{"compound": "Ba2FeTiO6", "space_group": "I4/mmm", "method": "GGA-PBE", "calculated density [g/cm3]": 6.03, "cohesive energy (E_coh) [eV/atom]": 5.75}
{"compound": "CsGa3As2Se2", "space_group": "I-4m2", "method": "r2SCAN+rVV10", "cell volume per atom [Å³ per atom]": 25.9}
{"compound": "HfNi2OsB2", "space_group": "P6222", "method": "r²SCAN", "cell volume per atom [Å³ per atom]": 10.8}
{"compound": "monoclinic Ta2Hf2Mg3S8", "space_group": "No. 10", "method": "GGA-PBEsol", "formation enthalpy [eV/atom]": -1.35}
{"compound": "rhombohedral RuCuO2", "space_group": "No. 166", "method": "r²SCAN", "formation enthalpy [eV/atom]": -0.75}
{"compound": "LiMgPdH6", "space_group": "F-43m", "method": "r²SCAN", "calculated density [g/cm3]": 3.37, "E_compound − E_competing phases [meV atom⁻¹]": 124, "cohesive energy (E_coh) [eV/atom]": 2.52, "electronic density of states at the Fermi level N(E_F) [per eV per atom]": 0.17}
{"compound": "CaB4", "space_group": "Pnma", "method": "r²SCAN", "formation enthalpy [eV/atom]": -0.39}
{"compound": "orthorhombic GaFeCoO4", "space_group": "No. 74", "method": "r2SCAN+U", "cell volume per atom [Å³ per atom]": 10.5}
{"compound": "rhombohedral Tl2S", "space_group": "No. 166", "method": "r2SCAN+rVV10", "calculated density [g/cm3]": 8.15, "E_compound − E_competing phases [meV atom⁻¹]": 12, "cohesive energy (E_coh) [eV/atom]": 3.00, "electronic density of states at the Fermi level N(E_F) [per eV per atom]": 0.04, "expt.": "Tl2S (R-3): density 8.4 g/cm³, cohesive energy 2.52 eV per atom (heats of formation)"}
{"compound": "orthorhombic Co4BaCsAs4", "space_group": "No. 65", "method": "r²SCAN", "net spin moment [μB/atom]": 0.00}
{"compound": "OsAsTe", "space_group": "P21/c", "method": "DD-r2SCANH with spin-orbit coupling", "calculated band-gap energy [eV]": 1.64}
{"compound": "triclinic Hg2LiRbBr6", "space_group": "No. 1", "method": "r2SCAN+rVV10", "bulk elastic modulus [GPa]": 14}